According to HSEsol+SOC, the (100) surface of InAl4P4As [Imm2] (7.9 Å film) has an EA of 4.12 eV.

According to DFT-HSE06, Ru₂BiLaO₆ [#146] (remark: doubtful: the cells may be in different spin or electronic states, so their differences needn't come from the stated change) has a density of states within about 0.4 eV of the Fermi energy of 0.415 states/eV per atom.

At the DFT-HSE06 level, MgCs₂I₄(100) [#139] (11.6 Å slab) shows an EA of 2.29 eV.

According to DFT-r2SCAN, VWS₃Se [#44] has a density of states within about 0.4 eV of the Fermi energy of 0.134 states/eV per atom, a spin polarization near E_F of -54.05 % and a largest on-site spin moment of 1.011 μ_B.